First-principles data

Si on La's site next to Zr on La's site in hexagonal La2O3 in P-3m1 (charge +1, spin 1/2, about Cs symmetry) was studied in r2SCAN on HSE06 geometries (remark: this charge is never the stable one), where its total lanthanum spin population equals 0.16 electrons, its total oxygen spin population equals 0.33 electrons, its total silicon spin population equals 0.01 electrons and its total zirconium spin population equals 0.50 electrons.